Computed values

[r²SCAN] (001)-oriented Magnéli phase Ti5O9 surface, top layer O, then Ti2O and O: work function = 3.6 eV
[r²SCAN] W3P (I-42m), (101) surface, ending in 2 P over W: work function = 4.6 eV
[r²SCAN] (100)-oriented tetragonal N1 Zr2 surface (P42/mnm), top layer Zr, then N: work function = 3.4 eV
[r²SCAN] (111)-oriented cubic C1 Ge1 Mn3 surface (Pm-3m), top layer a half layer of C, then Mn3Ge: work function = 4.6 eV
[r²SCAN] YPd5As (P4/mmm), (101) surface, ending in half a plane of Pd over Pd and Pd: work function = 4.2 eV
[r²SCAN] (101)-oriented orthorhombic Al1 Co2 Ho6 surface (Immm), top layer Co, then Ho: work function = 3.3 eV
[r²SCAN] CrCoP (Pnma), (001) surface, ending in Cr over P: work function = 4.4 eV
[r²SCAN] (001)-oriented tetragonal Cu1 O6 Os1 Sr2 surface (I4/m), top layer CuOsO4, then O: work function = 5.3 eV
[r²SCAN] (100)-oriented orthorhombic Cu1 La2 Pt1 surface (Pmc21), top layer LaCu, then LaPt: work function = 3.0 eV
[r²SCAN] (101)-oriented tetragonal As1 Ti1 Zr1 surface (I4/mmm), top layer a half layer of Zr, then Ti: work function = 3.4 eV
[r²SCAN] (001)-oriented tetragonal Cu1 Mg6 O8 Zn1 surface (P4/mmm), top layer Mg2O2, then CuMgO2: work function = 3.3 eV
[r²SCAN] inverse Heusler Mn2RhGa (F-43m), (100) surface, ending in MnRh over MnGa: work function = 4.2 eV
[r²SCAN] Mg2CrIr5B2 (P4/mbm), (001) surface, ending in Mg2CrB2 over 5 Ir: work function = 3.3 eV
[r²SCAN] (101)-oriented tetragonal Cu2 Gd1 Si2 surface (I4/mmm), top layer a half layer of Gd, then Cu: work function = 3.2 eV
[r²SCAN] (010)-oriented orthorhombic Mn2B surface, top layer Mn, then Mn2B2: work function = 3.9 eV
[r²SCAN] (100)-oriented cubic Al2 O1 Y6 surface (Fm-3m), top layer Y4O, then Y2Al2: work function = 3.2 eV